Within r2SCAN, a (210)-oriented La2MgC4 surface (No. 127) is found to have a work function φ of 2.36 eV.
Within r2SCAN, the (213) surface of Fe2Co (I4/mmm) is found to have a work function φ of 4.14 eV.